First-principles data

Within DFT-r2SCAN, V2RhPt5 [Amm2] is found to have a states at the Fermi level per eV per atom of its element (V 3d) of 1.15, a states at the Fermi level per eV per atom of its element (Rh 4d) of 1.19 and a states at the Fermi level per eV per atom of its element (Pt 5d) of 0.72.
C28H36S2 [P-1] was studied in r²SCAN+rVV10, where its hole mass (at 7° from a) equals 2.3 m_e, its hole mass (at 12° from the normal to the ab plane) equals 13 m_e and its hole mass (normal to the ac plane) equals 48 m_e.
Within DFT-r2SCAN, rhombohedral Hf₃Fe₈In [R3m] is found to have a mean Bader basin volume (Hf) of 14.3 Å³, a mean Bader basin volume (Fe) of 14.0 Å³ and a mean Bader basin volume (In) of 18.0 Å³.
CaSO4 [P6222] was studied in DFT-r2SCAN, where its distance to the next valence band equals 0.13 eV.
Within DFT-r2SCAN, tetragonal Zr₁₂ZnIn₃ [P4/mmm] is found to have a resistivity times mean free path along worst axis of 16.0 ×10⁻¹⁶ Ω m².
Within DFT-r2SCAN, orthorhombic FeRh₅Ga₆ [Immm] is found to have a field gradient Vzz (Fe) of -1.46 ×10²¹ V/m² and a field gradient's asymmetry (Fe) of 0.29.
rhombohedral Li₄SnSb₂ [R3̄m] was studied in DFT-r2SCAN, where its volume equals 22.1 Å³/atom.
Within DFT-r2SCAN, Sr4Nb2O9 [P1] is found to have a formation energy of -3.15 eV/atom.